DFT-PBE gives α-ZrSi (+1.5% biaxial (010) strain at constant perpendicular cell length) a mean nearest-neighbour (NN) spacing of 2.629 Å, a shortest Si–X distance (X in the first shell) of 2.495 Å and a longest center-to-vertex distance in the Si coordination polyhedron of 2.978 Å.
DFT-PBEsol predicts that orthorhombic Fe3Co2Ni [Cmmm] (uniaxially strained by +3% along [100], zero transverse strain) has a mean nearest-neighbour (NN) spacing of 2.426 Å, a shortest Fe–X distance (X in the first shell) of 2.412 Å and a longest center-to-vertex distance in the Fe coordination polyhedron of 3.035 Å.
DFT-PBEsol predicts that tetragonal CaTiO3 [P4mm] (lattice fixed to that of PbTiO3) has a mean nearest-neighbour (NN) spacing of 1.971 Å and a mean Ca-site bond distance (CN = 8) of 2.597 Å.
DFT-PBEsol predicts that Cu2ZrP2 [P-3m1] (+1.6% biaxial strain in the (0001) plane, other dimensions held) has a mean nearest-neighbour (NN) spacing of 2.384 Å, a shortest Zr–X distance (X in the first shell) of 2.697 Å and a longest center-to-vertex distance in the Zr coordination polyhedron of 2.697 Å.
DFT-PBEsol predicts that trigonal C5Si7 [P3m1] ([1-100]–[0001] shear strain: +5.4%) has a mean nearest-neighbour (NN) spacing of 1.850 Å, a shortest Si–X distance (X in the first shell) of 1.883 Å and a longest center-to-vertex distance in the Si coordination polyhedron of 1.941 Å.
DFT (LDA) gives orthorhombic Cs2ZnS2 [Ibam] (+4.5% biaxial (001) strain at constant perpendicular cell length) a mean nearest-neighbour (NN) spacing of 2.774 Å, a shortest Cs–X distance (X in the first shell) of 3.397 Å and a longest center-to-vertex distance in the Cs coordination polyhedron of 4.054 Å.
DFT-PBEsol gives Si6C5Ge [Cm] (+1.6% uniaxial strain along [001], other dimensions held) a mean nearest-neighbour (NN) spacing of 1.934 Å, a shortest C–X distance (X in the first shell) of 1.890 Å and a longest center-to-vertex distance in the C coordination polyhedron of 2.035 Å.
DFT-PBEsol predicts that monoclinic FeIrPtNi [P2/m] (lattice fixed to that of FeCoPtNi) has a mean nearest-neighbour (NN) spacing of 2.546 Å and a mean Ir-site bond distance (CN = 12) of 2.575 Å.
DFT-PBE predicts that orthorhombic WMoO6 [Pmma] (+2% biaxial (100) strain at constant perpendicular cell length) has a mean nearest-neighbour (NN) spacing of 1.830 Å, a shortest O–X distance (X in the first shell) of 1.711 Å and a longest center-to-vertex distance in the O coordination polyhedron of 1.947 Å.
DFT-PBEsol predicts that an ultrathin sheet of MnFeP2Se6 (remark: doubtful: the run may have ended in a false, metastable or unconverged electronic or spin state) has a mean nearest-neighbour (NN) spacing of 2.293 Å and a lattice parameter a of 6.181 Å.
DFT-PBE gives Li2VOsO6 [R3] (on the lattice of Li2NbOsO6) a mean nearest-neighbour (NN) spacing of 1.941 Å and a mean V-site bond distance (CN = 6) of 1.937 Å.
DFT-PBE gives trigonal InGa2BP4 [P3m1] (lattice fixed to that of InGa2BAs4) a mean nearest-neighbour (NN) spacing of 2.356 Å and a d_avg (P site to first-shell neighbours) of 2.453 Å.
DFT-PBEsol gives tetragonal MoCu [P4/nmm] (lattice fixed to that of TiCu) a mean nearest-neighbour (NN) spacing of 2.535 Å and a mean Mo-site bond distance (CN = 14) of 2.810 Å.
DFT-PBEsol predicts that tetragonal Hf2ZrTiO8 [P-42m] (uniaxially strained by +1.5% along [100], zero transverse strain) has a mean nearest-neighbour (NN) spacing of 1.991 Å, a shortest Ti–X distance (X in the first shell) of 1.864 Å and a longest center-to-vertex distance in the Ti coordination polyhedron of 1.864 Å.
DFT-PBE predicts that orthorhombic YNbO4 [Cmmm] (lattice fixed to that of TiNbO4) has a mean nearest-neighbour (NN) spacing of 1.939 Å and a mean Y-site bond distance (CN = 6) of 2.109 Å.
PBE+D3(BJ) gives trigonal Mo4S4SeTe3 [P3m1] ([11-20]–[1-100] shear strain: +1.5%) a mean nearest-neighbour (NN) spacing of 2.515 Å, a shortest Se–X distance (X in the first shell) of 2.531 Å and a longest center-to-vertex distance in the Se coordination polyhedron of 2.542 Å.